Computed values

SOGGA predicts that Mn3ReAl2 (space group Amm2) has a ΔH$_{f}$ of -0.3 eV atom⁻¹.

r²SCAN predicts that AuGaTe$_{2}$ (space group I-42d) has a ΔH$_{f}$ of -0.3 eV atom⁻¹.

PET-MAD-S 1.6 (machine-learned potential) gives Pd3AuCu2Sn8 (space group Pm) a ΔH$_{f}$ of -0.2 eV atom⁻¹.

MACE-MPA-0 (machine-learned potential) gives MgLa$_{2}$FeSe$_{5}$S (space group P1) a ΔH$_{f}$ of -1.2 eV atom⁻¹.

rev-vdW-DF2 gives an ultrathin sheet of InSb$_{2}$Te$_{4}$ (space group R-3m) (1L) a ΔH$_{f}$ of -0.1 eV atom⁻¹.

HSE gives Mg$_{10}$Ag$_{12}$CdPb (space group C2/m) a ΔH$_{f}$ of -0.2 eV atom⁻¹.

GGA-PBEsol predicts that Fe$_{6}$SiGe$_{2}$ (space group P-62m) has a ΔH$_{f}$ of -0.2 eV atom⁻¹.

HSE predicts that ordered Ga$_{0.75}$Al$_{0.25}$P$_{0.5}$Sb$_{0.5}$ (space group P3m1) (remark: doubtful: it includes the strain energy of another functional's geometry) has a ΔH$_{f}$ of -0.3 eV atom⁻¹.

GGA-PBEsol predicts that Fe$_{5}$Co$_{3}$ (space group Im-3m) has a ΔH$_{f}$ of 0.0 eV atom⁻¹.

r²SCAN+rVV10 gives BaCoF$_{6}$ (space group R-3m) a ΔH$_{f}$ of -2.8 eV atom⁻¹.

r²SCAN+SOC predicts that Au$_{5}$Ag (space group P-62m) (remark: doubtful: it includes the strain energy of another functional's geometry) has a ΔH$_{f}$ of 0.0 eV atom⁻¹.

SevenNet-0 (machine-learned potential) predicts that Hf4NO (space group P21/c) has a ΔH$_{f}$ of -1.5 eV atom⁻¹.

r²SCAN-L predicts that an ultrathin sheet of TaSn$_{3}$S$_{6}$Se$_{2}$ (space group Pm) (1L) (remark: doubtful: it includes the strain energy of another functional's geometry) has a ΔH$_{f}$ of -0.6 eV atom⁻¹.

MACE-MPA-0 (machine-learned potential) predicts that Sc$_{5}$TiIn$_{6}$ (space group Immm) has a ΔH$_{f}$ of -0.4 eV atom⁻¹.

OFR2 predicts that Ta$_{3}$C$_{2}$N (space group Ama2) (remark: doubtful: it includes the strain energy of another functional's geometry) has a ΔH$_{f}$ of -0.6 eV atom⁻¹.

PET-OMAD-S (machine-learned potential) predicts that BaAg4Sb2 (space group P42/mnm) has a ΔH$_{f}$ of -0.3 eV atom⁻¹.